First-principles data

ordered In0.8Al0.2P0.6Sb0.4 (Imm2)
functional: DFT-r2SCAN
enthalpy of formation: -0.31 eV atom⁻¹

SmC3O6H3 (R3m), neutral interstitial Li atom, 26-site supercell
functional: v2-sregTM
density of states within about 0.4 eV of the Fermi energy: 0.234 states/eV per atom
spin polarisation of the electronic states near the Fermi level: 99.80 %
M_tot per cell: 11 μ_B
maximum spin magnetic moment on a single atom: 5.244 μ_B

ordered Ga0.625Al0.375P (Pm), neutral P vacancy (site 3 of 8), 32-site supercell
functional: DFT-HSE06
remark: doubtful: a missing or small moment may come from starting with too little spin, or none
computed energy of the lowest unoccupied state relative to the highest occupied state: 0.000 eV
M_tot per cell: 0.000 μ_B
maximum spin magnetic moment on a single atom: 0.000 μ_B

Ba2SnTe3 (P-3m1)
functional: DFT-PBEsol
mean atomic volume: 38.3 Å^3/atom